DFT results

| crystal | system | method | remark | E_form per atom (vs. bulk metal) [eV] | Eb = (E_slab + n E_atom − E_cluster/slab)/n [eV] |
|---|---|---|---|---|---|
| a 3-atom Cu cluster on Si(100)-(2×1), with one H on each dimer atom | lowest form found, unreacted with the surface | DFT-PBEsol | the same calculation in r2SCAN+rVV10 missed its lab check; rests on an intact structure that is metastable against reacting with the surface; the flat form isn't level | 1.26 | 2.82 |